DFT results

CaMgO6 (space group C2); MACE-MPA-0+D3(BJ) (machine-learned potential); energy relative to the composition-weighted average of CaO3 and MgO3 in their Aea2 forms 0.661 meV per atom